Computed values

Within r2SCAN on HSE06 geometries, the As-N pair (As_Si–Nᵢ) in diamond cubic elemental silicon (space group Fd3̄m) (charge +1, spin 1/2, about C1 symmetry, nucleus: Si with 4 Si at 2.33 to 2.36 Å, 3.72 Å from the atom with the most spin, the lower in isotropic coupling's size of 2 such) (remark: this charge is never the stable one; the isotropic part lacks core polarization) is found to have a ²⁹Si isotropic hyperfine coupling constant of -24.3 MHz and a ²⁹Si anisotropic hyperfine parameter b (with A∥ = a + 2b) of -3.41 MHz.